Calculated properties

With WC, we obtain for InTi2Mo (space group P4/mmm) an energy of formation of -0.28 eV per atom.
Calculations on tetragonal barium peroxide (+1.5% [001] uniaxial strain, lateral dimensions fixed) with GGA-PBEsol yield a static permittivity of 17.0. When unstrained BaO2 (I4/mmm) is measured, the static permittivity is 10.7 (298 K, at 2 MHz).
Calculations on argyrodite Li6PO5Br (using the Li6PO5Cl cell parameters) with DSH yield a computed smallest direct gap of 9.309 eV.
With LDA, we obtain for SnBi4S7 (space group P-3m1) a volume of 24.4 Å³ per atom.
Calculations on ordered CsBa0.5Sr0.5Cl3 (space group P4/m) with r²SCAN (remark: doubtful: the cell and its end members may not have kept one structure) yield an energy of mixing from CsSrCl3 and CsBaCl3 in the P4/mbm structure of 4.698 meV/atom.
Calculations on Ti4PtLi (space group P4/mmm) (under biaxial strain of -0.8% in the (110) plane) with PET-OMat-S (machine-learned potential) yield a volume of 16.8 Å³ per atom.
With PET-OMat-S (machine-learned potential), we obtain for ScTiNi2 (space group P4/mmm) a lowest optical phonon at the zone centre (negative if imaginary) of 125.6 cm⁻¹.
With HSE06+D3, we obtain for PS (space group C2/c) (under 4 GPa) (remark: without LO-TO splitting) a top optical phonon of 500 cm⁻¹.
Calculations on HfPd2 (space group I4/mmm) with r²SCAN yield a density of states within about 0.2 eV of the Fermi level of 0.570 states/eV per atom and a mean Fermi velocity of 4.330 10⁵ m/s.
Calculations on LaPdPb2Si (space group I4mm) with PET-MAD-S 1.6 (machine-learned potential) yield a bulk modulus of 75 GPa.
Calculations on ZrSnSe4 (space group C2/m) (using the ZrTiSe4 cell parameters) with LDA yield a density of states within about 0.2 eV of the Fermi level of 0.249 states/eV per atom.
With PET-OMat-S (machine-learned potential), we obtain for ZrAuAl (space group F-43m) (-1% biaxial strain in the (001) plane) an energy relative to the unstrained cell of 2.261 meV/atom and a mean in-plane stress, positive in tension of -1.711 GPa.